DFT results

| crystal | space group | system | functional | remark | result |
|---|---|---|---|---|---|
| IrPt3 | Cmmm, No. 65 | - | HSE06 | - | cell volume per atom 15 Å³ per atom |
| La2Pt2Al | Immm, No. 71 | in the unit cell of La2Ni2Al | PBEsol | - | D(E) averaged from about 0.2 eV below to about 0.2 eV above EF 0.638 states/eV per atom |
| Ti2NbZn | I4/mmm, No. 139 | - | rev-vdW-DF2 | - | D(E) averaged from about 0.2 eV below to about 0.2 eV above EF 1.100 states/eV per atom; average band velocity magnitude at EF 2.710 10⁵ m/s |
| NaZn2AlO4 | I-42m | - | HSE06 | - | theoretical Eg (direct) 4.020 eV |
| KInCl2 | R-3m, No. 166 | - | DD-RSH-CAM | - | theoretical energy band gap 3.3 eV |
| AuGa | Pnma, No. 62 | - | LDA | doubtful: it includes the strain energy of another functional's geometry | enthalpy of formation -0.2 eV per atom |
| Al4P2AsSb | I-4, No. 82 | - | PBEsol | - | elastic modulus C13 55.91 GPa; elastic modulus C33 107.4 GPa; elastic modulus C44 50.72 GPa; Poisson's ratio (Hill) 0.274; Vickers hardness HV from an empirical formula 5.887 GPa; longitudinal sound velocity vl (polycrystalline) 6.157 km s⁻¹ |
| Sm2ZnAl | P4/mmm | - | PBEsol | - | crystallographic density Dx 6.745 g cm⁻³; mean nearest-neighbour (NN) spacing 3.147 Å; unit cell dimension a 3.631 Å; lattice parameter c 7.340 Å; average distance from the Al site to its 14 nearest neighbors 3.376 Å |
| Ta5W | C2/m, No. 12 | - | OFR2 | - | D(E) averaged from about 0.2 eV below to about 0.2 eV above EF 1.117 states/eV per atom |
| Ca2In3GaTe8 | Pm | - | PBEsol | - | cell volume per atom 32 Å³ per atom |
| AgCuZnGeSe4 | I-4, No. 82 | in the unit cell of AgCuZnSnSe4 | HSE06 | - | theoretical Eg (direct) 0.918 eV |
| MgAg2SiTe4 | I-4, No. 82 | - | PBEsol | - | cell volume per atom 30 Å³ per atom |